Computed values

## cubic Fe2GaAl [Pm-3m], Vac_Al^0 center (site 2 of 2), 32-atom simulation cell
PBEsol results
density of states within about 0.4 eV of the Fermi level: 0.981 states/eV per atom
spin polarisation near the Fermi level: -32.31 %
largest spin moment on one atom: 1.725 μB

## hexagonal NbCu2 [P6_3/mmc], Cu_Nb^0 center, Cu-rich limit, 36-atom supercell
LDA results
remark: doubtful: it includes the strain energy of another functional's geometry
formation energy: 0.57 eV

## tetragonal TiNi5Si [P4/mmm], Si_Ti^0 center, pure-element reservoirs, 28-atom supercell
PBEsol results
formation energy: -0.04 eV

## monoclinic Ag5BiTe6 [C2/m], Ag_Te^0 center (site 2 of 2), pure-element reservoirs, 36-atom supercell
PBEsol results
formation energy: 0.75 eV

## hexagonal CaIrSn [P-62m]
MACE-MPA-0 (machine-learned potential) results
bulk modulus: 81 GPa

## Y6RuSb2 [P-62m]
PET-MAD-S 1.6 (machine-learned potential) results
elastic constant C44: 43.13 GPa
Poisson's ratio (Hill average): 0.263
longitudinal speed of sound in a polycrystal: 4.160 km/s
transverse speed of sound in a polycrystal: 2.359 km/s
elastic Debye temperature: 259.3 K

## tetragonal Pt3Au(110) surface [P4/mmm], t_film = 7.9 Å
r2SCAN results
mean distance to the nearest neighbour: 2.759 Å
distance between the film's outermost nuclei: 6.231 Å
shortest distance between two atoms: 2.717 Å

## orthorhombic Pd3InSn2 [Cmcm]
HSE06 results
remark: doubtful: it includes the strain energy of another functional's geometry
formation energy: -0.62 eV/atom